Computed values

* ZnNi2Ga (space group Fm-3m): HSE N(E) within ~0.2 eV of EF 0.374 states/eV per atom, average vF 8.488 10⁵ m/s
* Si2CGe (space group Pmn21), uniaxial strain ∥ [010]: +2.4%: r²SCAN N(E) within ~0.2 eV of EF 0.160 states/eV per atom, energy relative to the unstrained structure 5.152 meV atom⁻¹, σ (uniaxial, tension positive) 4.458 GPa
* MgPd5P (space group P4/mmm): optB86b-vdW N(E) within ~0.2 eV of EF 0.349 states/eV per atom
* InAlB2Sb4 (space group Pmm2): AM05 N(E) within ~0.2 eV of EF 0.048 states/eV per atom
* WPd3 (space group I4/mmm), uniaxial strain ∥ [110]: +1%: GGA-PBEsol N(E) within ~0.2 eV of EF 0.667 states/eV per atom, average vF 3.849 10⁵ m/s, energy relative to the unstrained structure 1.367 meV atom⁻¹, σ (uniaxial, tension positive) 2.897 GPa
* BSe (space group P63mc): LDA N(E) within ~0.2 eV of EF 0.373 states/eV per atom, average vF 6.274 10⁵ m/s
* Sc2AgGa3 (space group P3m1): vdW-DF2 N(E) within ~0.2 eV of EF 0.292 states/eV per atom
* Pd3Si (space group Pm-3m): r²SCAN N(E) within ~0.2 eV of EF 0.281 states/eV per atom, average vF 2.441 10⁵ m/s
* Y2NBi (space group P4/nmm), (110) biaxial strain, ε = -1%: HSE N(E) within ~0.2 eV of EF 0.049 states/eV per atom, energy relative to the unstrained structure 2.819 meV atom⁻¹, average in-plane stress (σxx + σyy)/2 (tensile > 0) -2.003 GPa
* MgNiP (space group I4/mmm): WC N(E) within ~0.2 eV of EF 0.278 states/eV per atom
* TaRh (space group P4/nmm): LDA N(E) within ~0.2 eV of EF 0.900 states/eV per atom, average vF 3.774 10⁵ m/s
* Ga2AlAsBi2 (space group P3m1): GGA-PBEsol N(E) within ~0.2 eV of EF 0.104 states/eV per atom, arithmetic mean of the Voigt and Reuss shear moduli 23.41 GPa, polycrystalline Young's modulus (Hill) 60.38 GPa, elastic tensor component C11 80.68 GPa, elastic tensor component C12 34.05 GPa, elastic tensor component C13 27.23 GPa
* Ga5N4As (space group R3m): GGA-PBEsol N(E) within ~0.2 eV of EF 0.142 states/eV per atom
* CdSnS2 (space group P4/mmm): HSEsol N(E) within ~0.2 eV of EF 0.125 states/eV per atom
* CaZnIn (space group C2/m): HSE N(E) within ~0.2 eV of EF 0.319 states/eV per atom
* MgIrP (space group P-6m2): GGA-PBEsol N(E) within ~0.2 eV of EF 0.458 states/eV per atom, arithmetic mean of the Voigt and Reuss shear moduli 33.52 GPa, polycrystalline Young's modulus (Hill) 91.97 GPa, elastic tensor component C11 280.8 GPa, elastic tensor component C12 216.4 GPa, elastic tensor component C13 68.56 GPa
* Sc3PtIn2 (space group P4/mmm): r²SCAN (remark: doubtful) N(E) within ~0.2 eV of EF 0.594 states/eV per atom
* Zn2SeTe (space group Pmmn): r2SCAN+SOC N(E) within ~0.2 eV of EF 0.237 states/eV per atom
* Rh2PdZn3 (space group P4/mmm), at 4 GPa: r2SCAN+D3(BJ)-ATM N(E) within ~0.2 eV of EF 0.352 states/eV per atom
* V3In (space group Cmmm): HSE12s N(E) within ~0.2 eV of EF 0.764 states/eV per atom, average vF 3.214 10⁵ m/s
* RhCu5 (space group P4/mmm): GGA-PBEsol N(E) within ~0.2 eV of EF 0.677 states/eV per atom, intraband plasma frequency ωp (isotropic average) 5.941 eV, intraband plasma energy for polarisation parallel to the basal plane 6.568 eV, c-axis Drude plasma frequency 4.428 eV, orientationally averaged ρλ figure of merit 8.180 10⁻¹⁶ Ω m², ρ0λ within the basal plane 6.746 10⁻¹⁶ Ω m²
* CaMg2Ag2 (space group I4/mmm), (100) biaxial strain, ε = +1%: SCAN N(E) within ~0.2 eV of EF 0.460 states/eV per atom
* HfTiNbAu (space group P4mm): r²SCAN N(E) within ~0.2 eV of EF 0.962 states/eV per atom, average vF 3.819 10⁵ m/s, intraband plasma frequency ωp (isotropic average) 5.134 eV, intraband plasma energy for polarisation parallel to the basal plane 5.524 eV, c-axis Drude plasma frequency 4.250 eV, orientationally averaged ρλ figure of merit 8.541 10⁻¹⁶ Ω m²
* NiCuTe (space group F-43m): MGGAC N(E) within ~0.2 eV of EF 0.519 states/eV per atom, average vF 6.033 10⁵ m/s